Simulation summary

| Formula | Case | Functional | Remark | Transition level below conduction band (+1/-1) [eV] |
|---|---|---|---|---|
| F on O's site in amorphous InGaZnO4 of low density (4.75 g/cm³) | at an O site originally bonded to Ga at 1.86 Å, Ga at 1.89 Å, In at 2.23 Å | r²SCAN | a learned potential made the glass; not checked against measurements; one site in one model | -0.54 |